{"formula": "InGaZnO4 in the amorphous state", "case": "Zn atom (neighbours O at 1.90, 1.97 and 2.03 Å; H at 1.71 Å; nearest metal Ga at 2.93 Å; 1.71 Å from the defect) at an O vacancy holding two H (charge 0; as two H on metals; the missing O was bonded to 2 In, 1 Ga and 1 Zn; nearest metals In at 2.1 Å, Zn at 2.2 Å, Ga at 2.3 Å, In at 2.6 Å and Zn at 3.0 Å)", "xc": "LAK ΔSCF on r2SCAN geometries", "remark": "not checked against measurements; a learned potential made the glass", "core-level Zn 2p binding-energy shift (relative to its element's mean in the defect-free film) [eV]": 0.20}